optB86b-vdW run on hexagonal Ba2Zn2SiPb in P-6m2, #187, strained +2.25% in shear between [1-100] and [11-20] finished: density of states within about 0.2 eV of the Fermi level = 0.343 states/eV per atom, energy relative to the unstrained cell = 1.421 meV/atom, shear stress = 0.651 GPa
DFT (PBEsol) run on orthorhombic CuW5 in Cmmm, #65, lattice parameters set to W5Ag values finished: theoretical band gap = 0.00 eV
DFT (PBEsol) run on HfTa3Nb2Au2 in I4mm finished: longitudinal speed of sound in a polycrystal = 4.162 km/s, transverse speed of sound in a polycrystal = 1.914 km/s, elastic Debye temperature = 246.1 K
DFT (PBEsol) run on RbZn4P2As in P4/mmm (remark: doubtful: the gap is so narrow that the bands may be inverted) finished: mean electron effective mass = 0.20 m_e
LDA (VWN) run on monoclinic InYRbCsO4 in P2/m, #10 finished: hole mass (harmonic mean over directions) = 1.149 m_e
HSE06 hybrid DFT run on orthorhombic SnMgPbTe3 in Imm2, #44 finished: volume = 31.1 Å³/atom
r2SCAN meta-GGA run on monoclinic SnCuYSe2S in Cc, #9, -1.2% (100) biaxial strain finished: energy relative to the unstrained cell = 2.004 meV/atom, mean in-plane stress, positive in tension = -1.140 GPa
PBE0 run on monoclinic Zr3Ca2O8 in C2/m, #12 (remark: without LO-TO splitting) finished: highest zone-center phonon frequency = 655 cm-1
DFT (PBEsol) run on orthorhombic ordered Mg0.8Zn0.2S0.8Te0.2 in Imm2, #44 (remark: doubtful) finished: hole mass (harmonic mean over directions) = 0.574 m_e
r2SCAN meta-GGA run on trigonal RbCsTeF6 in P3, #143, -0.5% (0001) biaxial strain finished: lowest optical phonon at the zone centre (negative if imaginary) = 44.33 cm⁻¹, mean electronic relative permittivity = 2.367, long-wavelength refractive index (mean over directions) = 1.538, birefringence (extraordinary less ordinary index) = -0.053
r2SCAN meta-GGA run on trigonal AgRh2Ru in P3m1, #156, lattice parameters set to RuCo2Ag values (remark: without LO-TO splitting) finished: highest zone-center phonon frequency = 304 cm-1
DFT (PBEsol) run on orthorhombic FeScO3 in Amm2, #38 (remark: not the ground state) finished: net magnetic moment = 0.85 μB/atom
SevenNet-l3i5 (machine-learned potential) run on rhombohedral Zr3O in R-3c, #167 finished: formation energy = -1.37 eV/atom
HSE06 hybrid DFT run on Cd5Hg2S6Se in Imm2, -1% uniaxial strain along [100] finished: lattice constant a = 4.154 Å, lattice constant b = 4.194 Å, lattice constant c = 41.82 Å, density = 5.627 g/cm³, mean distance to the nearest neighbour = 2.558 Å, shortest distance from Se to its first shell of neighbours = 2.638 Å
HISS run on rhombohedral Zn2PdBa in R3m, #160 finished: theoretical band gap = 0.00 eV
AM05 run on YAu2Al in Fm-3m (remark: doubtful) finished: mean Fermi velocity = 7.850 10⁵ m/s
r2SCAN meta-GGA run on tetragonal HfVCN in P4/nmm, #129 finished: volume = 10.6 Å³/atom
HSE06 hybrid DFT run on InAuI2 in C2/m, -0.5% uniaxial strain along [100] finished: theoretical band gap = 1.26 eV
r2SCAN+D3(BJ) run on orthorhombic TeSeO4 in Pmc21, #26 finished: mean electron effective mass = 0.91 m_e
DFT (PBEsol) run on tetragonal Au2RuCo in I-4m2, #119, lattice parameters set to RuRhAu2 values finished: lowest optical phonon at the zone centre (negative if imaginary) = 88.70 cm⁻¹
DFT (PBEsol) run on cubic Fe4RuHf in F-43m, #216 finished: net magnetic moment = 1.38 μB/atom
AM05+U run on monoclinic cadmium metaniobate (CdNb2O6) in C2/m, #12 finished: theoretical band gap = 3.48 eV
HSE06 hybrid DFT run on hexagonal CoIrTa in P63/mmc, #194 finished: theoretical band gap = 0.00 eV
PET-OMat-S (machine-learned potential) run on tetragonal Cu3AlCo6W2 in I4mm, #107 finished: shear modulus (Hill average) = 81.33 GPa, Young's modulus (Hill average) = 212.6 GPa, highest zone-centre vibration of the computed cell = 315.4 cm⁻¹, energy of mixing from WCo3Al2 and WCo3Cu2 in the P4/mmm structure = 6.951 meV/atom, Poisson's ratio (Hill average) = 0.307, longitudinal speed of sound in a polycrystal = 5.199 km/s